Simulation summary

r2SCAN+U run on Co2SrSbO6 in #149 (remark: the magnetic order is undecided) finished: largest atomic moment = 2.57 μB, magnetisation = 0.26 T, lead of parallel spins over the best other order = 0.0 meV per magnetic atom